strontium hafnium oxide (Sr2Hf3O8) (No. 12), (31-1) slab, terminated by 2 O, with Hf beneath by DFT-r2SCAN => filled surface-state level above Ev 0.33 eV, half the trace of the surface stress tensor (tensile positive) 0.5 N/m
PbCl2-type barium fluoride (100), F-terminated, with F and 2 Ba beneath by DFT-r2SCAN => filled surface-state level above Ev 0.40 eV, bulk CBM minus lowest unoccupied surface-state energy 0.73 eV, half the trace of the surface stress tensor (tensile positive) 0.9 N/m